formula, symmetry, method, remark, ΔE relative to the P4/mmm ordered structure (0% unlike pairs) [meV per atom]
TaVIr2, "I4/mmm, No. 139", PBEsol, doubtful, 4.386